Calculations on tetragonal CrMoO$_{4}$ (space group No. 109) with r²SCAN+U yield an incompressibility of 227 GPa.

Calculations on orthorhombic SrInBi (space group No. 62) with r²SCAN+rVV10 yield an incompressibility of 31 GPa.